Calculated properties

r2SCAN predicts that cleavage through a sheet of Pt on Ru sites in the (0001) plane of Ru [P63/mmc] (3.95 Pt per nm² or 1 per 4 primitive cells of the plane, neutral cell, cut between atomic planes 2.13 Å apart) has a rigid separation energy (at a rigid opening of 2.2 Å) of 4.935 J/m² and a rigid separation energy (rigidly separated, far apart) of 5.361 J/m².

r²SCAN-D4/SMD//B3LYP-D4 with no outer waters and a literature proton hydration energy predicts that the single-electron reduction of the dication [TiF2(H2O)4]²⁺ to the monocation [TiF2(H2O)4]⁺ in aqueous solution (remark: the same calculation in ωB97M-V/SMD missed its lab check; the method's mean absolute error on like measurements is 0.26 V) has a standard reduction potential vs SHE of 0.46 V.

r²SCAN ΔSCF on r²SCAN+rVV10 geometries gives a surface Ni atom (bonded to 4 Si, and to S of the adsorbate; 0.3 Å above the adsorbate-free surface's top heavy atom) beside intact adsorbed BuSH on NiSi(010) (clean surface, Pnma indexing, b = shortest axis) (θ = 0.89 nm⁻²) (remark: its lab check passed, but had no case like this; the thin slab distorts; the surface is metastable, as it has a lower form; its calibration, in a metal, may not carry over; at best metastable, as a reacted form is lower) a core-level Ni 2p3/2 binding energy (from the Fermi level, calibrated to one measured line) of 853.09 eV.

r²SCAN+rVV10//rev-vdW-DF2 predicts that the surface reaction MoBr4* + SiH3* → MoBr3* + SiH3Br* on the Si-terminated (10-11) surface of hexagonal MoSi2 (remark: the same calculation in rev-vdW-DF2 missed its lab check; the surface itself rearranges; the path's real top is probably higher; only an estimate, as no saddle converged; further bonds break past the saddle) has an activation barrier from the separately adsorbed reactants of 0.84 eV.

HSE06 predicts that C_As–Be_B in cubic BAs (energetically preferred configuration in each charge state) (remark: not checked against measurements) has a change in formation energy at a hydrostatic volume change of -1.5% (charge 0) of -138 meV, a change in formation energy at a hydrostatic volume change of +1.5% (charge 0) of 126 meV, a change in formation energy at -2% biaxial strain in the (001) plane in the most favourable orientation (charge 0) of -370 meV, a change in formation energy at -1% strain under uniaxial stress along [110] in the most favourable orientation (charge 0) of -105 meV and a change in formation energy at +1% strain under uniaxial stress along [110] in the most favourable orientation (charge 0) of 46 meV.

r2SCAN gives Sn_Hf–C_O in monoclinic HfO2 [P2_1/c] (3-fold Hf-coordinated O site, mean distance 2.08 Å, total magnetic moment 1 μB for q = +1 and 2 μB for q = 0) (remark: one charge is never the lowest (negative U); the spin is unsure; one vibration describes it poorly; from an extrapolated curve; such barriers missed their lab check, and real ones can be far lower) a classical capture barrier from the configuration-coordinate curves (electron capture at charge +1) of 0.43 eV and a Marcus capture barrier (electron capture at charge +1) of 0.04 eV.

RPBE//rev-vdW-DF2 gives breakdown of Ti(CH2)Cl3 already adsorbed on Si/Ti-terminated Ti5Si3(0001) into TiCl3* and CH2* (remark: this method puts whole depositions too far uphill; the program warned about an electronic state) a reaction energy (each species adsorbed separately) of -1.37 eV.

binary-encounter-Bethe (BEB) theory on G0W0 levels//ωB97X-D3(BJ) predicts that gaseous ZrCl(NMe2) (name: chloro(dimethylamido)zirconium) (remark: not checked against measurements; a ground state's spin is unsure) has a total electron-impact ionization cross section at 50 eV of 17.7 Å², a total electron-impact ionization cross section at 70 eV of 18.2 Å², a total electron-impact ionization cross section at 100 eV of 17.3 Å², a total electron-impact ionization cross section at 200 eV of 13.4 Å², a total electron-impact ionization cross section at 500 eV of 7.71 Å² and a total electron-impact ionization cross section at 1000 eV of 4.64 Å².

rev-vdW-DF2 gives Co diffusion along the coincidence interface of Cu(111) with two sheets of 2H-MoS2 (19:12 heterointerface supercell, azimuthal angle 6.6°, misfit strain of -0.2% and -0.2% accommodated in MoS2) (remark: the same calculation in r2SCAN missed its lab check; an idealized interface) an activation energy including any defect formation (along [-101]) of 1.44 eV, an activation energy including any defect formation (along [1-21]) of 1.44 eV, an activation energy in the easiest direction minus the bulk's of -0.66 eV and an activation energy in the easiest direction minus the bulk's, plus the segregation energy of -0.82 eV.

r²SCAN+rVV10 predicts that bare GaAs(110) following fluorine adsorption, 3.0 × 10¹⁴ cm⁻² F added (1.35 nm² supercell) (remark: a rebuilt layer, which a real surface needn't reach; this method missed its lab check on level shifts) has a highest occupied level of the slab's upper half (relative to vacuum) of -6.11 eV and a lowest unoccupied level of the slab's upper half (relative to vacuum) of -4.74 eV.

rev-vdW-DF2 gives Al(N(CH3)2)(Me-amd) adsorbed on Al/Cu-terminated θ-CuAl2(101) (Me-amd: N,N'-dimethylacetamidinate) a shortest bond from adsorbate Al to surface Cu of 2.32 Å, a shortest bond from adsorbate Al to surface Al of 2.85 Å, a shortest bond from adsorbate N to surface Al of 2.00 Å, a longest Al-N bond length within the adsorbate of 1.97 Å, a longest C-N bond length within the adsorbate of 1.48 Å and a Al-C bond length within the adsorbate of 2.33 Å.

ωB97X-D3(BJ) gives the transition state of the gas-phase protolysis Si(CH3)(N(CH3)2)(OCH3)2 + CH3OH → Si(N(CH3)2)(OCH3)3 + CH4 (singlet path) a H-C distance (forming bond) of 1.37 Å and a H-C Mayer bond order (forming bond) of 0.44.

transition-state theory on rev-vdW-DF2//r²SCAN+rVV10 gives the etch step SOCl2(g) → Cl (on 2 In) + SOCl (on 1 In and 1 O), with the surface's In-O parted (SOCl2 breaking its S-Cl bond) on In2O3(111) (bixbyite, Ia-3, clean surface) (cell area 1.78 nm²) (remark: not checked against measurements) a log10 of the rate constant of crossing the barrier in s⁻¹ (from the adsorbed state, 25 °C) of 10.2, a log10 of the rate constant of crossing the barrier in s⁻¹ (from the adsorbed state, 250 °C) of 11.3 and a log10 of the rate constant of crossing the barrier in s⁻¹ (from the adsorbed state, 600 °C) of 11.9.

HSE06 on r²SCAN geometries gives a Ga atom (bonded to 4 O; 3.09 Å from the defect) at an O vacancy (charge +2; the missing O was bonded to 2 Ga and 1 Zn; nearest metals Ga at 2.0 Å, Ga at 2.3 Å, Zn at 2.5 Å, Ga at 3.1 Å and Ga at 3.4 Å) in amorphous Ga-Zn oxide (Ga:Zn = 2:1) (remark: such values missed their lab check; a learned potential made the glass; includes a lasting rearrangement of the glass; the sign means little, as η is near 1) a quadrupole coupling C_Q of ⁷¹Ga of -9.3 MHz.

rev-vdW-DF2//r²SCAN+rVV10 gives CH2 adsorbed on α-cristobalite SiO2(101) with a mixed termination of 2.4 trimethylsiloxy and 2.4 OH nm⁻² (0.61 intact molecules per nm²) (remark: not checked against measurements; distant slab atoms move, so it may depend on the cell's size; one of several forms of this termination; at best metastable, as a reacted form is lower in r2SCAN+rVV10) an adsorption energy (negative if bound) of -0.26 eV.

HSEsol predicts that Cd on Ga's site next to interstitial Li in wurtzite GaN [P63mc] (in its lowest form at each charge) (remark: not checked against measurements) has a lowest principal value of the elastic dipole (positive if it expands the crystal) (charge 0) of 15.0 eV, a middle principal value of the elastic dipole (positive if it expands the crystal) (charge 0) of 15.8 eV and a highest principal value of the elastic dipole (positive if it expands the crystal) (charge 0) of 16.3 eV.

rev-vdW-DF2 predicts that SiHI adsorbed on Si-terminated HfSi(210) (axes b < c < a) has a net Bader charge on the adsorbate of -0.65 e, a work function change on adsorption (one adsorbate per 1.07 nm²) of 0.14 eV and a highest harmonic wavenumber of the adsorbate of 1648 cm-1.

HSE06 gives C_Si near the interface of SiO2 with the polar (0001) and (000-1) faces of 4H-SiC (5.2 Å from the C-face 4H-SiC (000-1) interface (interface 2) into the amorphous SiO2, bonded to 4 O) (remark: one site in one model) a net spin moment (charge state +1) of 1 μB, a length of the C atom's shortest bond, to O (charge state +1) of 1.273 Å, an intrinsic atomic orbital (IAO) charge of the C atom (charge state +1) of 0.84 e and a largest Hirshfeld spin of one atom, on O (charge state +1) of 0.87 μB.

rev-vdW-DF2 gives the band of the Ni-C stretch of C bonded to Ni and O (one mode per cell) at the reacting site after the step Ni(CO)4 → Ni(CO)3* + CO* on adsorbate-free Rh(111) (1.0 nm² surface cell) (remark: not checked against measurements; the product may have lower forms) an infrared intensity (per cell, field normal to the surface) of 12 km/mol.

rev-vdW-DF2 gives a 4-atom Ru nucleus on F-covered α-Al2O3(0001) with an areal density of 15.3 bridging F atoms per nm² (lowest-lying isomer found, unreacted with the support) (remark: the same calculation in r2SCAN+rVV10 missed its lab check) a binding energy per atom against isolated adatoms (positive if bound) of 3.21 eV, an energy to detach one atom as an isolated adatom of 4.93 eV, an energy per atom relative to the bulk metal of 3.83 eV, a binding energy per atom against free atoms (positive if bound) of 3.33 eV and an energy to split into adsorbed clusters of 2 and 2 atoms of 4.97 eV.

r2SCAN predicts that Si_Y–Hf_Y in cubic Y2O3 (charge 0, C1 symmetry, local vibrational mode: the 2nd highest of 3, mainly a stretch of O-Si) (remark: its lab check passed, but had no case like this) has an isotope shift of the harmonic wavenumber (³⁰Si in place of ²⁸Si at the defect's Si) of -8.9 cm-1 and an isotope shift of the harmonic wavenumber (¹⁸O in place of ¹⁶O at an O 1.70 Å from the defect's Si) of -21.7 cm-1.

LDA predicts that rock-salt BaO with 2 Mg for Ba in 16 formula units (one quasi-random cell, stress-free, space group Cm, pseudocubic axes a ≤ b ≤ c) (remark: not checked against measurements; the cell is polar, so this may be a frozen ferroelectric's response; includes local shifts around the defects) has an ionic polarization from formal charges of 21.9 μC/cm².

r2SCAN predicts that an O atom (bonded to 3 In and 1 Zn; to 2 In and 1 Zn without the defect; 2.68 Å from the defect) at an O vacancy holding two H (charge 0; as two H on metals; the missing O was bonded to 2 In and 2 Zn; nearest metals Zn at 2.1 Å, In at 2.3 Å, In at 2.5 Å, In at 3.0 Å and Zn at 3.3 Å) in non-crystalline In-Zn oxide of metal composition In:Zn = 2:1 (remark: such values missed their lab check; a learned potential made the glass; includes a lasting rearrangement of the glass) has a quadrupole coupling C_Q of ¹⁷O of 3.27 MHz and a field-gradient asymmetry η of 0.23.

r2SCAN gives O_i–B_Si in zincblende Si0.5Ge0.5 (an ordered alloy, charge -1, C1 but nearly Cs symmetry, local vibrational mode: the 2nd highest of 6, mainly a stretch of Ge-B) (remark: the structure may be metastable in r2SCAN) a harmonic wavenumber of 596 cm-1, a harmonic wavenumber (64-site cell, one k-point) of 604 cm-1 and a harmonic wavenumber (¹⁰B in place of ¹¹B at the defect's B) of 622 cm-1.